Simulation summary

r²SCAN+D3(BJ)-ATM predicts that P incorporated on the Se sublattice (site 1 of 2) in Y₈C₃NSe₄ (#166) (site fraction 1/8) has a D(E) averaged from about 0.4 eV below to about 0.4 eV above EF of 0.105 states/eV per atom.
SevenNet-l3i5 (machine-learned potential) gives Ag2Cu3AuI8 (C2) a volume per atom of 35.8 Å^3/atom.
r2SCAN predicts that Nb₂TiC₃(010) surface (#12) (14.0 Å thick) has a D(E) averaged from about 0.2 eV below to about 0.2 eV above EF of 0.344 states/eV per atom.
PET-OMat-S (machine-learned potential) predicts that neutral antisite Sc on the Rh sublattice in MgScRhPt (#216) (32-atom supercell, referenced to the pure elements) has an E_form of 1.76 eV.
LDA predicts that Ir₃Rh(0001) surface (#194) (4.4 Å thick) has a D(E) averaged from about 0.2 eV below to about 0.2 eV above EF of 1.480 states/eV per atom.
HSE06 predicts that Bi substituting for Ge (next to 3 Ge and 1 Si) in GeSi3 (Pm) (1 in 8) has a calculated largest Eg near the Fermi energy of 0.279 eV and a calculated E_gap (HOMO-LUMO) of 0.000 eV.
HSE03 predicts that Cu₂CdSiS₄ (#31) has a calculated largest Eg near the Fermi energy of 2.129 eV and a calculated E_gap (HOMO-LUMO) of 2.129 eV. When Cu2CdSiS4 (Pmn21) is measured, the band gap is 2.45 eV (orthorhombic).
r2SCAN predicts that CoCrP₂(010) surface (#11) (7.7 Å thick) (remark: doubtful) has a work function Φ of 4.81 eV.
HSE06 gives SrPd₂ZnAl(100) surface (#119) (4.2 Å thick) (remark: doubtful: it includes the strain energy of another functional's geometry) a surface energy γ of 0.93 J/m2.
PBEsol gives Pd substituting for Cr in Cr2AlC MAX phase (P63/mmc) (1 in 16) (remark: doubtful: the cells may be in different spin or electronic states, so their differences needn't come from the stated change) a substitution energy of 1.05 eV.
optB88-vdW gives Sn incorporated on the Zn sublattice (next to 8 Mg and 4 Zn) in Mg₅Zn₃ (#12) (site fraction 1/12) (remark: doubtful: it includes the strain energy of another functional's geometry) a substitution energy of 0.62 eV.
LDA gives a thin (100)-oriented layer of YZnGa₃ (thickness: approx. 8 Å) (remark: doubtful) a D(E) averaged from about 0.2 eV below to about 0.2 eV above EF of 0.327 states/eV per atom.
rVV10 predicts that neutral antisite Ca on the I sublattice (site 1 of 2) in Ca₂HgI₄ (#166) (supercell size: 28 atoms) has a calculated largest Eg near the Fermi energy of 1.353 eV and a calculated E_gap (HOMO-LUMO) of 0.000 eV.
HSE06 predicts that 2H-CrS₂ (#194) has a calculated largest Eg near the Fermi energy of 0.923 eV and a calculated E_gap (HOMO-LUMO) of 0.923 eV.
PET-OMat-S (machine-learned potential) gives Zr₃TiCd₂Au₂ (#11) a formation enthalpy of -0.28 eV per atom.
HSE12s predicts that Zr₂V₃Cr (#166) has a D(E) averaged from about 0.4 eV below to about 0.4 eV above EF of 0.790 states/eV per atom.